compound  space group  case  method  remark  result
Si(110) with one F on each top Si atom  -  etch step (*Si)SiF3 + Br(g) → *Si• + SiBrF3(g) (Br• breaking the last Si-Si back bond; once the site has reacted with 2 F2), 1.25 nm² surface cell  r²SCAN+rVV10  this method missed its lab check on barriers; a lower path may exist; semilocal DFT tends to lower or remove radicals' barriers  energy barrier from the adsorbed state 0.43 eV; backward barrier from the adsorbed product state 3.27 eV; overall activation energy with desorption included, taken as the largest climb from any state to a later one 0.43 eV
amorphous In-Ga-Zn oxide (In:Ga:Zn = 2:1:1)  -  O atom (bonded to 4 In; 3.72 Å from the defect) at interstitial H (charge +1; as a hydroxyl; nearest metals Zn at 2.5 Å, In at 2.5 Å, Ga at 2.7 Å, In at 2.7 Å and In at 2.9 Å)  r2SCAN  not checked against measurements; a learned potential made the glass; includes a lasting rearrangement of the glass; without the cell's charged background, about 0.2 eV higher per unit of positive charge; with the core hole its sign may differ  initial-state contribution to the O 1s binding energy shift from the average over O atoms in the defect-free film -0.13 eV; O 1s binding energy shift without final-state effects, relative to the same atom in the absence of the defect 0.05 eV
bixbyite In2O3  Ia-3  N on O's site, net spin 0 μB at charge +5 and 1 μB at charge +4  r2SCAN  it has rearranged away from the named sites; an unsure charge correction; one charge would lose its carrier to a band; the same atoms are lower as another defect; from an extrapolated curve; such values missed their lab check  ΔE_rel at q = +5, initial geometry q = +4 0.95 eV; S_HR in charge state +5, from the geometry of charge state +4 35
tetragonal strontium titanium trioxide  #140  technetium on the titanium site, μ_tot(q = +3) = 0 μB, μ_tot(q = +2) = 1 μB  r2SCAN  depends on the cell's size; may include a distortion of the host itself; such values missed their lab check  ΔE_rel at q = +3, initial geometry q = +2 0.73 eV; S_HR in charge state +3, from the geometry of charge state +2 15; effective vibrational energy ħΩ of the charge +3 state along the +3/+2 configuration coordinate 36 meV; ΔE_rel at q = +2, initial geometry q = +3 0.74 eV; S_HR in charge state +2, from the geometry of charge state +3 15; effective vibrational energy ħΩ of the charge +2 state along the +3/+2 configuration coordinate 37 meV
hexagonal pentatitanium trisilicide  #193  hydrogen trapped by the titanium vacancy, most stable inequivalent Ti site, H coordinated by 5 Ti, vacancy formation included, μ_H from H2 gas, μ_Ti from elemental Ti  r²SCAN+rVV10 on rescaled r²SCAN geometries  not checked against measurements; a site further from the vacancy may bind it more  solution energy without ZPE correction 2.76 eV; ZPE-corrected solution energy (ZPE from r2SCAN) 2.77 eV
α-cristobalite SiO2(101) with a single-silanol density of 4.9 nm⁻²  -  reaction O-H* + GeH4 → O-GeH3* + H2 (first ligand exchange), 1.63 nm² supercell  transition-state theory on r²SCAN+rVV10  this method missed its lab check on barriers  log10 of the number of barrier crossings per second per free site from the gas at 1 Torr and 100 °C -20.5; log10 of the number of barrier crossings per second per free site from the gas at 1 Torr and 200 °C -15.5; log10 of the number of barrier crossings per second per free site from the gas at 1 Torr and 300 °C -12.3; log10 of the number of barrier crossings per second per free site from the gas at 1 Torr and 400 °C -10.0; log10(k/s⁻¹) from the adsorbed state at 100 °C -13.7; log10(k/s⁻¹) from the adsorbed state at 200 °C -8.3
bare Ir(111)  -  band of the scissor of CH2 bonded to C and Ir (2 modes per cell) at the reacting site after the step ZnEt* → Zn* + Et* (earlier: ZnEt2 dissociates at its bond to Et), 1.0 nm² cell  r²SCAN+rVV10  such values missed their lab check in r2SCAN+rVV10; noisy force constants; the product may have lower forms  harmonic band position averaged over modes with intensities as weights 1419 cm^-1
dangling bond of O3≡Si• type near the Si(110)/SiO2 interface  -  4.3 Å into the amorphous SiO2 from interface 2, total charge 0, reaction: Si• + HF → Si-F + H  r2SCAN  one path at one site in one model; may include a change elsewhere in the stack; not checked against measurements  reaction energy referenced to isolated reactants, with the products fully separated -1.03 eV
hydroxyl-covered (0001) face of alpha-Al2O3 with 15.3 bridged OH groups/nm²  -  band of the bend of OH bonded to two Al (the 4th highest in wavenumber of 4 such; one mode per cell) at the reacting site before the step Ru(chd)(CO)3 → Ru(chd)(CO)2* + CO (chd = 1,3-cyclohexadiene), cell area 1.4 nm²  rev-vdW-DF2  such values missed their lab check in r2SCAN+rVV10; less sure, as it couples to atoms that were held  harmonic frequency 749 cm^-1
bare In0.5Ga0.5As(110)  -  etch step *GaF + HF(g) → *GaF-F + H (on 1 As) (HF splitting its H-F bond; once the site has reacted with 1 HF), 1.46 nm² cell  transition-state theory on RPBE//r²SCAN+rVV10  not checked against measurements; a higher saddle may lie on the way; the alloy is an ordered stand-in  decadic logarithm of the barrier-crossing frequency per vacant site in s⁻¹ from the gas at 1 Torr and 250 °C -0.9; decadic logarithm of the barrier-crossing frequency per vacant site in s⁻¹ from the gas at 1 Torr and 600 °C 0.7; log10(k/s⁻¹) for barrier crossing from the adsorbed state at 25 °C -2.7; log10(k/s⁻¹) for barrier crossing from the adsorbed state at 250 °C 4.3; log10(k/s⁻¹) for barrier crossing from the adsorbed state at 600 °C 8.0
F interstitial at the asymmetric Σ75 (3 -4 0)/(2 -11 10) grain boundary in bcc Mo (52.2°)  -  site ranked 92 of 129 by stability with a machine-learned interatomic potential (1 = most stable), 0.67 solute atoms/nm²  PBEsol + Landauer transport  the same calculation in r2SCAN missed its lab check on pure metals' clean boundaries  impurity-induced excess boundary resistance (resistance × area) 0.067 fΩ m²; areal resistance 0.973 fΩ m²; mean reflection coefficient for electrons arriving from the (3 -4 0) grain 54.5 %; mean reflection coefficient for electrons arriving from the (2 -11 10) grain 53.8 %; G/A (Landauer) 0.5570 ×10¹⁵ S/m²
bare Pt(111)  -  ordered monolayer of the alkyne C6H10 (R-C≡CH → RCC* + ½ H2, R = butyl)  rev-vdW-DF2  not checked against measurements; a small difference, which magnifies errors; at one density or more, includes a rearrangement of the surface  reaction energy ΔE_r per molecule inserted into the monolayer (from 3.75 to 4.28 molecules/nm², negative if downhill) -1.6 eV; reaction energy ΔE_r per molecule inserted into the monolayer (from 4.28 to 5.00 molecules/nm², negative if downhill) -1.2 eV